- CsErP4O12 (space group P21/c): r²SCAN n-type DOS effective mass 0.51 m_e, CB effective density of states at room temperature 9.2e+18 cm⁻³, energy separation between the two lowest conduction bands 0.60 eV, hole effective mass m_h* 29 m_e, hole density-of-states effective mass 14 m_e, effective valence band density of states (300 K) 1.3e+21 cm⁻³
- C9H12ClN3O4 (space group P-1): r2SCAN+rVV10 n-type DOS effective mass 6.1 m_e, CB effective density of states at room temperature 3.7e+20 cm⁻³, energy separation between the two lowest conduction bands 0.09 eV, hole effective mass m_h* 7.9 m_e, hole density-of-states effective mass 9.9 m_e, effective valence band density of states (300 K) 7.9e+20 cm⁻³
- Tb4N2Te3 (space group Pnna): r2SCAN+rVV10 n-type DOS effective mass 2.7 m_e, CB effective density of states at room temperature 1.1e+20 cm⁻³, energy separation between the two lowest conduction bands 0.00 eV, hole effective mass m_h* 0.43 m_e, hole density-of-states effective mass 0.71 m_e, effective valence band density of states (300 K) 1.5e+19 cm⁻³
- Cs2CdZn2O4 (space group C2/m): r²SCAN n-type DOS effective mass 0.36 m_e, CB effective density of states at room temperature 5.3e+18 cm⁻³, energy separation between the two lowest conduction bands 2.15 eV, hole effective mass m_h* 2.5 m_e, hole density-of-states effective mass 4.8 m_e, effective valence band density of states (300 K) 2.6e+20 cm⁻³
- Fr2ThF6 (space group Immm): r²SCAN n-type DOS effective mass 0.46 m_e, CB effective density of states at room temperature 7.8e+18 cm⁻³, energy separation between the two lowest conduction bands 0.81 eV, hole effective mass m_h* 6.5 m_e, hole density-of-states effective mass 11 m_e, effective valence band density of states (300 K) 9.3e+20 cm⁻³
- YMgTiS4 (space group Imma): r²SCAN n-type DOS effective mass 0.74 m_e, CB effective density of states at room temperature 1.6e+19 cm⁻³, CB1–CB2 separation within the CBM spin channel 0.09 eV, hole effective mass m_h* 4.2 m_e, hole density-of-states effective mass 5.7 m_e, effective valence band density of states (300 K) 3.4e+20 cm⁻³
- Cs2AgP2O7 (space group Cc): r²SCAN n-type DOS effective mass 6.9 m_e, CB effective density of states at room temperature 4.6e+20 cm⁻³, CB1–CB2 separation within the CBM spin channel 0.00 eV, hole effective mass m_h* 7.8 m_e, hole density-of-states effective mass 6.0 m_e, effective valence band density of states (300 K) 3.7e+20 cm⁻³
- YCu2InO4 (space group P-3m1): r²SCAN n-type DOS effective mass 0.59 m_e, CB effective density of states at room temperature 1.1e+19 cm⁻³, energy separation between the two lowest conduction bands 2.44 eV, hole effective mass m_h* 3.2 m_e, hole density-of-states effective mass 11 m_e, effective valence band density of states (300 K) 8.9e+20 cm⁻³
- (NO2)RuF6 (space group Cmmm): r2SCAN+rVV10 n-type DOS effective mass 36 m_e, CB effective density of states at room temperature 5.5e+21 cm⁻³, CB1–CB2 separation within the CBM spin channel 0.01 eV, hole effective mass m_h* 48 m_e, hole density-of-states effective mass 42 m_e, effective valence band density of states (300 K) 6.9e+21 cm⁻³
- Ba3Sb4O (space group P2_1/c): r2SCAN+rVV10 n-type DOS effective mass 1.2 m_e, CB effective density of states at room temperature 3.1e+19 cm⁻³, energy separation between the two lowest conduction bands 0.00 eV, hole effective mass m_h* 0.85 m_e, hole density-of-states effective mass 1.5 m_e, effective valence band density of states (300 K) 4.4e+19 cm⁻³
- In3V2F9 (space group R-3c): r2SCAN+U n-type DOS effective mass 20 m_e, CB effective density of states at room temperature 2.2e+21 cm⁻³, CB1–CB2 separation within the CBM spin channel 0.03 eV, hole effective mass m_h* 38 m_e, hole density-of-states effective mass 27 m_e, effective valence band density of states (300 K) 3.4e+21 cm⁻³
- AgV(SO4)2 (space group R-3): r2SCAN+U n-type DOS effective mass 4.8 m_e, CB effective density of states at room temperature 2.7e+20 cm⁻³, CB1–CB2 separation within the CBM spin channel 1.71 eV, absolute energy difference between the majority- and minority-spin conduction band edges 1.27 eV, hole effective mass m_h* 5.7 m_e, hole density-of-states effective mass 7.1 m_e